Simulation summary

AgAuCuIn (space group P3m1, trigonal); r2SCAN; cell parameter a 3.032 Å; c-axis length 8.783 Å; ρ 11.48 g cm⁻³; mean nearest-neighbour distance 2.729 Å; shortest interatomic distance 2.644 Å
As2Ge2Te5 (space group P-3m1, trigonal), substitutional Lu on the Te site (next to 3 As), 5% Lu; r²SCAN+rVV10; cell parameter a 4.095 Å; c-axis length 16.90 Å; ⟨dNN⟩ (dopant site, 3-fold coordination) 2.975 Å; per-atom volume change ΔV/V0 -0.589 %
Al5As5InP (space group P1, triclinic); r2SCAN; cell parameter a 4.042 Å; lattice constant b 8.072 Å; c-axis length 9.028 Å
Hf5TiN6 (space group P-6m2), V substituting for Ti, 1 in 4; r2SCAN; cell parameter a 3.109 Å; c-axis length 16.13 Å; ⟨dNN⟩ (dopant site, 6-fold coordination) 2.186 Å; per-atom volume change ΔV/V0 -0.337 %
AlIrLiNb (space group F-43m, cubic); r2SCAN; cell parameter a 6.139 Å; ρ 9.158 g cm⁻³; mean nearest-neighbour distance 2.658 Å; shortest interatomic distance 2.658 Å
CoGaPdTi (space group F-43m, cubic); PBEsol; cell parameter a 5.980 Å
CCo2MnSc (space group P4/mmm, tetragonal); PBEsol; cell parameter a 3.782 Å; c-axis length 3.812 Å; ρ 6.995 g cm⁻³; mean nearest-neighbour distance 2.051 Å; average distance between Co and its 2 nearest neighbours 1.891 Å
TaTi (space group P4/nmm, tetragonal); r2SCAN; cell parameter a 3.303 Å; c-axis length 6.467 Å; ρ 10.77 g cm⁻³; mean nearest-neighbour distance 2.820 Å; shortest interatomic distance 2.812 Å
AlPd2Pt (space group I4/mcm, tetragonal), substitutional Mn on the Pt site, 1 in 8; r2SCAN; cell parameter a 5.420 Å; c-axis length 7.955 Å; ⟨dNN⟩ (dopant site, 12-fold coordination) 2.763 Å; per-atom volume change ΔV/V0 0.307 %
CdPb2SnTe4 (space group P2/m, monoclinic), substitutional As on the Te site (next to 1 Cd, 3 Pb and 2 Sn), 4.17% As; r2SCAN (remark: doubtful: the cells may differ in a second way, such as a distortion that only some of them made, so their differences needn't come from the stated change); cell parameter a 7.819 Å; lattice constant b 4.464 Å; c-axis length 7.897 Å; per-atom volume change ΔV/V0 -0.254 %
CuGaTa4 (space group I422, tetragonal), substitutional Ni on the Cu site, 1 in 4; r2SCAN; cell parameter a 6.250 Å; c-axis length 5.005 Å; ⟨dNN⟩ (dopant site, 10-fold coordination) 2.616 Å; per-atom volume change ΔV/V0 -0.266 %
ordered TaW0.5Mo0.5 (space group P4mm, tetragonal); r2SCAN; cell parameter a 3.207 Å; c-axis length 6.540 Å; ρ 15.84 g cm⁻³; mean nearest-neighbour distance 2.769 Å; shortest interatomic distance 2.740 Å
FeNaO8Se2 (space group C2/m, monoclinic), substitutional Cl on the O site (site 3 of 3), 1 in 24; r2SCAN; cell parameter a 8.338 Å; lattice constant b 5.591 Å; c-axis length 7.284 Å; average distance from the dopant site to its nearest neighbor 2.206 Å; per-atom volume change ΔV/V0 5.924 %
O5TaV (space group P4/n, tetragonal); PBEsol; cell parameter a 6.801 Å; c-axis length 3.973 Å
Ba6PdN (space group C2/m), Pb substituting for Pd, 25% Pb; r2SCAN; cell parameter a 7.902 Å; lattice constant b 13.39 Å; c-axis length 7.467 Å; ⟨dNN⟩ (dopant site, 6-fold coordination) 3.479 Å; per-atom volume change ΔV/V0 0.544 %
Sc4In2AlN7 (space group C2/m); r2SCAN; cell parameter a 13.87 Å; lattice constant b 3.169 Å; c-axis length 7.767 Å
C6Ti5Zr (space group C2/m, monoclinic), substitutional P on the C site (site 1 of 2), 1 in 18; r2SCAN; cell parameter a 5.444 Å; lattice constant b 9.422 Å; c-axis length 5.436 Å; ⟨dNN⟩ (dopant site, 6-fold coordination) 2.352 Å; per-atom volume change ΔV/V0 2.737 %
Ag2CdS3SiTe (space group Cm, monoclinic), substitutional P on the Te site, 1 in 4; r2SCAN; cell parameter a 8.158 Å; lattice constant b 7.881 Å; c-axis length 7.128 Å; ⟨dNN⟩ (dopant site, 4-fold coordination) 2.396 Å; per-atom volume change ΔV/V0 -2.188 %
AlF5KRb (space group Pmmm, orthorhombic), substitutional Tl on the K site, 1 in 4; r2SCAN; cell parameter a 3.728 Å; lattice constant b 5.972 Å; c-axis length 6.222 Å; ⟨dNN⟩ (dopant site, 10-fold coordination) 2.898 Å; per-atom volume change ΔV/V0 1.796 %
Mo2NiW3 (space group Amm2, orthorhombic); r2SCAN; cell parameter a 4.360 Å; lattice constant b 3.229 Å; c-axis length 12.80 Å; ρ 14.78 g cm⁻³; mean nearest-neighbour distance 2.634 Å; shortest interatomic distance 2.619 Å
MgO3Si post-perovskite (space group Cmcm, orthorhombic), substitutional Mn on the Si site, 1 in 6; HSE06; cell parameter a 2.702 Å; lattice constant b 9.104 Å; c-axis length 6.690 Å; ⟨dNN⟩ (dopant site, 6-fold coordination) 1.881 Å; per-atom volume change ΔV/V0 1.818 %
M-type LuO4Ta, substitutional Y on the Lu site, 1 in 4; HSE06; cell parameter a 6.926 Å; lattice constant b 10.88 Å; c-axis length 5.029 Å; ⟨dNN⟩ (dopant site, 8-fold coordination) 2.351 Å; per-atom volume change ΔV/V0 0.683 %
Nb2Pd9Y (space group I4/mmm, tetragonal); r2SCAN; cell parameter a 3.967 Å; c-axis length 24.37 Å
N3YZr2 (space group P-3m1, trigonal), substitutional Sc on the Zr site, 1 in 8; r2SCAN; cell parameter a 3.294 Å; c-axis length 8.124 Å; ⟨dNN⟩ (dopant site, 6-fold coordination) 2.297 Å; per-atom volume change ΔV/V0 -0.415 %